CaZn3SeTeS2 (Pmm2) by GGA-PBEsol => formation enthalpy -0.90 eV atom⁻¹
Cd5ZnS4Se2 (Cm) by GGA-PBEsol => formation enthalpy -0.63 eV atom⁻¹
InNiPdTi (F-43m) by HSE => formation enthalpy -0.52 eV atom⁻¹
Cu$_{5}$Ag (P4/mmm) by HSE => formation enthalpy 0.04 eV atom⁻¹
Al$_{2}$Na$_{2}$S$_{3}$Te (C2) by DFT-LDA => formation enthalpy -1.13 eV atom⁻¹
NiTi$_{3}$Ta$_{2}$ (R-3m) by r²SCAN => formation enthalpy -0.09 eV atom⁻¹
HgNaCsF$_{6}$ (P312) by WC (remark: doubtful: it includes the strain energy of another functional's geometry) => formation enthalpy -1.75 eV atom⁻¹
NiAsTe (Pmn21) by SevenNet-l3i5 (machine-learned potential) => formation enthalpy -0.23 eV atom⁻¹